zinc-blende GaAs [F-43m], Ga on As's site next to S on As's site, charge +1, spin 1, about Cs symmetry, nucleus: As with 4 Ga at 2.45 to 2.49 Å, 3.94 Å from the atom with the most spin, mean of 2 alike / DFT-HSE06 (remark: the ground state is unsure; the isotropic part lacks core polarization; in a test radical the isotropic part was over 25% off the all-electron value) / isotropic part of the ⁷⁵As hyperfine interaction: 21.5 MHz / axial component T of the As-75 hyperfine tensor (A∥ = a_iso + 2T): 12.3 MHz